Computed values

With MS0, we obtain for SrH2PbO2BrCl (Cm) a cell volume per atom of 19.0 Å3/atom.